CsCl-type HoMg | r²SCAN | energy of formation: -0.08 eV/atom
La3Ir2Al4 (space group C2/m) | r²SCAN | field gradient Vzz (Ir): 11.1 ×10²¹ V/m² | field gradient's asymmetry (Ir): 0.72 | quadrupole coupling size (Ir): 220 MHz | highest NQR line (Ir): 119 MHz